Simulation summary

amorphous SiO2 with 4.1 OH per nm², tetrakis(ethylmethylamido)hafnium adsorbed, 1.45 nm² cell
functional: transition-state theory on r2SCAN+rVV10
remark: not checked against measurements; one patch of a glass that a learned potential made; the slab has a lower form
Arrhenius activation energy of molecular desorption at 250 °C: 1.35 eV
log10 of the desorption prefactor of the molecularly adsorbed species in s⁻¹ at 250 °C: 21.9
log10[k_des,mol (s⁻¹)] at 150 °C: 5.9
log10[k_des,mol (s⁻¹)] at 250 °C: 8.9
log10[k_des,mol (s⁻¹)] at 350 °C: 11.0
log10[k_des,mol (s⁻¹)] at 450 °C: 12.5

amorphous Si3N4 with surface densities of 4.3 NH2 and 4.3 NH per nm², methoxo(methyl)bis(methylcyclopentadienyl)hafnium adsorbed on a full inhibitor layer of acetylacetone (enol) (bound by Hacac + NH2* → C5H7O2* + NH3; 3.4 per nm²), 1.16 nm² cell
functional: transition-state theory on rev-vdW-DF2//r2SCAN+rVV10
remark: not checked against measurements; one patch of a glass that a learned potential made; the slab has a lower form; with estimated vibrations
Arrhenius activation energy of molecular desorption at 250 °C: 0.61 eV
log10[k_des,mol (s⁻¹)] at 150 °C: 11.5
log10[k_des,mol (s⁻¹)] at 250 °C: 12.9

Ru(0001) (clean surface), trimethoxy(propyl)silane adsorbed, 1.01 nm² cell
functional: transition-state theory on optB88-vdW//r2SCAN+rVV10
remark: not checked against measurements
Arrhenius activation energy of molecular desorption at 250 °C: 1.52 eV
log10[k_des,mol (s⁻¹)] at 150 °C: 2.1
log10[k_des,mol (s⁻¹)] at 250 °C: 5.6
log10[k_des,mol (s⁻¹)] at 350 °C: 7.9
log10[k_des,mol (s⁻¹)] at 450 °C: 9.6